{"compound": "MgCdZn2O4", "space_group": "I-42m", "system": "(102) surface", "method": "r²SCAN", "ionization potential [eV]": 5.85}